Calculated properties

compound  symmetry  case  method  remark  result
TaW  Cmmm  uniaxial [100] strain of +1.5%  PBEsol  -  lowest optical phonon frequency at Γ (imaginary shown as negative) 140.4 cm^-1
ScYAlN3  P3m1  on the lattice of ScInAlN3  GW (G0W0 from PBE)  -  calculated smallest direct gap 2.139 eV
MoTe2 (molybdenum ditelluride)  -  isolated sheet  r2SCAN+rVV10  -  calculated smallest direct gap 1.167 eV
Ca3Hf3Al2C2  P-4m2  -  PET-OMat-S (machine-learned potential)  without LO-TO splitting  top zone-centre optical mode 581 cm^-1